Task: estimate the r²SCAN+U result for NiMnOF$_{2}$ (P-1).
Answer: density 4.76 g/cm3 and decomposition energy (negative if stable) 131 meV per atom

Task: estimate the r²SCAN+U result for potassium metagallate (KGaO$_{2}$) (I-42d).
Answer: density 3.88 g/cm3
Experiment gives KGaO2 (Pbca) a density of 3.78 g/cm³.

Task: estimate the r2SCAN meta-GGA result for ScNbNi$_{2}$Sn$_{2}$ (R3m).
Answer: density 7.48 g/cm3 and cohesive energy of the solid 4.96 eV/atom

Q: What does DFT (PBE) give for ε-niobium nitride?
A: The density is 8.15 g/cm3, the decomposition energy (negative if stable) is 204 meV per atom, the cohesive energy of the solid is 7.08 eV/atom and the total DOS at the Fermi energy is 0.62 per eV per atom.
In the lab, NbN (cubic, Fm-3m) shows a density of 8.47 g/cm³ (298 K). In the lab, NbN (phase not stated) shows a cohesive energy of 7.51 eV per atom.

Task: estimate the r²SCAN+rVV10 result for CsCuCdSe2 (Cccm).
Answer: density 5.83 g/cm3 and cohesive energy of the solid 3.14 eV/atom

Task: estimate the r2SCAN meta-GGA result for NaTlF$_{2}$ (R-3m).
Answer: density 6.77 g/cm3, decomposition energy (negative if stable) 72 meV per atom and cohesive energy of the solid 3.57 eV/atom

Q: What does r2SCAN meta-GGA give for Zr2ZnH2 (I4/mmm)?
A: The density is 6.44 g/cm3, the decomposition energy (negative if stable) is 32 meV per atom and the total DOS at the Fermi energy is 0.45 per eV per atom.

Task: estimate the r2SCAN meta-GGA result for cubic SrF2 (Fm-3m).
Answer: density 4.30 g/cm3, decomposition energy (negative if stable) -1489 meV per atom and cohesive energy of the solid 5.42 eV/atom
In experiments on SrF2 (Fm-3m), the density is 4.24 g/cm³ (293 K) and the cohesive energy is 368.3 kcal/mol.

Q: What does r2SCAN meta-GGA give for LiMn$_{3}$O$_{4}$ (P-4m2)?
A: The density is 5.04 g/cm3, the decomposition energy (negative if stable) is 28 meV per atom, the cohesive energy of the solid is 4.84 eV/atom and the total DOS at the Fermi energy is 0.19 per eV per atom.

Task: estimate the r2SCAN meta-GGA result for Hf$_{2}$FeP$_{2}$ (P6$_{3}$/mmc) (no spin).
Answer: density 10.26 g/cm3, cohesive energy of the solid 5.83 eV/atom and total DOS at the Fermi energy 0.361 per eV per atom

Q: What does r²SCAN+rVV10 give for strontium magnesium fluoride (SrMgF$_{4}$) (Cmc2$_{1}$)?
A: The density is 3.98 g/cm3, the decomposition energy (negative if stable) is 16 meV per atom and the cohesive energy of the solid is 5.28 eV/atom.
As measured, SrMgF4 (Cmcm) has a density of 3.9 g/cm³ (X-ray density, X-ray powder diffraction).

Task: estimate the r2SCAN meta-GGA result for BaCu(SeO$_{3}$)$_{2}$ (C2/c).
Answer: density 4.54 g/cm3, decomposition energy (negative if stable) -13 meV per atom and cohesive energy of the solid 4.24 eV/atom

Task: estimate the r²SCAN+rVV10 result for AcSn$_{2}$Br$_{7}$ (P2$_{1}$).
Answer: density 5.37 g/cm3 and cohesive energy of the solid 3.56 eV/atom

Task: estimate the r2SCAN meta-GGA result for LaB4 (P4/mbm).
Answer: density 5.39 g/cm3, decomposition energy (negative if stable) -28 meV per atom, cohesive energy of the solid 6.36 eV/atom and total DOS at the Fermi energy 0.11 per eV per atom
When it is measured, the density is 5.44 g/cm³ (UB4 type, X-ray density).

Q: What does r2SCAN meta-GGA give for LaMnO(BO$_{3}$) (Pnma)?
A: The density is 5.24 g/cm3, the decomposition energy (negative if stable) is 71 meV per atom and the cohesive energy of the solid is 6.39 eV/atom.

Q: What does r²SCAN+rVV10 give for rubidium hexaiodostannate (Rb$_{2}$SnI$_{6}$) (Fm-3m)?
A: The density is 4.58 g/cm3, the decomposition energy (negative if stable) is 11 meV per atom and the cohesive energy of the solid is 2.54 eV/atom.

Q: What does r²SCAN+U give for Cr2F5 (Cmmm)?
A: The density is 1.34 g/cm3 and the decomposition energy (negative if stable) is 69 meV per atom.

Task: estimate the DFT (PBE) result for GdY3S6 (R3).
Answer: density 3.98 g/cm3, decomposition energy (negative if stable) 26 meV per atom and cohesive energy of the solid 5.55 eV/atom

Task: estimate the r2SCAN meta-GGA result for orthorhombic calcium ferrate(IV).
Answer: density 4.53 g/cm3, decomposition energy (negative if stable) -27 meV per atom and cohesive energy of the solid 5.33 eV/atom

Q: What does r2SCAN meta-GGA give for NaCl-type scandium monocarbide?
A: The density is 3.69 g/cm3, the cohesive energy of the solid is 6.07 eV/atom and the total DOS at the Fermi energy is 0.68 per eV per atom.
In experiments on it, the density is 3.59 g/cm³.

Q: What does r2SCAN meta-GGA give for La$_{2}$Al$_{3}$I$_{12}$Cl$_{3}$ (R32)?
A: The density is 2.47 g/cm3 and the cohesive energy of the solid is 3.24 eV/atom.

Task: estimate the r2SCAN meta-GGA result for YPaO4 (R-3m).
Answer: density 8.18 g/cm3 and cohesive energy of the solid 7.66 eV/atom

Q: What does r²SCAN+rVV10 give for GaNbBr$_{6}$ (R-3)?
A: The density is 4.49 g/cm3, the decomposition energy (negative if stable) is 142 meV per atom and the cohesive energy of the solid is 3.20 eV/atom.

Q: What does r²SCAN+rVV10 give for Ba$_{2}$SbI (R-3m)?
A: The density is 4.81 g/cm3, the decomposition energy (negative if stable) is -26 meV per atom and the cohesive energy of the solid is 3.85 eV/atom.

Q: What does r²SCAN+U+rVV10 give for Cs$_{2}$MnPdCl$_{6}$ (I4/mmm)?
A: The density is 3.95 g/cm3 and the decomposition energy (negative if stable) is 46 meV per atom.

Q: What does r²SCAN+rVV10 give for LiVF$_{3}$ (Fddd)?
A: The density is 3.36 g/cm3, the decomposition energy (negative if stable) is 41 meV per atom and the cohesive energy of the solid is 4.92 eV/atom.

Task: estimate the r2SCAN meta-GGA result for NaAgI$_{2}$ (I4$_{1}$/amd).
Answer: density 5.14 g/cm3 and cohesive energy of the solid 2.48 eV/atom

Task: estimate the r2SCAN meta-GGA result for Pt$_{5}$AgP (P4/mmm).
Answer: density 17.04 g/cm3, decomposition energy (negative if stable) 22 meV per atom, cohesive energy of the solid 5.17 eV/atom and total DOS at the Fermi energy 0.72 per eV per atom

Task: estimate the r²SCAN+rVV10 result for CsTl$_{4}$F$_{5}$ (C2/m).
Answer: density 7.85 g/cm3, decomposition energy (negative if stable) 28 meV per atom and cohesive energy of the solid 3.51 eV/atom

Q: What does r²SCAN+U give for Li$_{2}$Fe$_{4}$O$_{7}$ (P2$_{1}$)?
A: The density is 3.58 g/cm3.

Q: What does r2SCAN meta-GGA give for half-Heusler TiIrSn (no spin)?
A: The density is 10.16 g/cm3, the cohesive energy of the solid is 5.68 eV/atom and the total DOS at the Fermi energy is 1.66 per eV per atom.

Task: estimate the r²SCAN+rVV10 result for Li2(OH)Cl (P4mm).
Answer: density 1.96 g/cm3, decomposition energy (negative if stable) 6 meV per atom and cohesive energy of the solid 3.80 eV/atom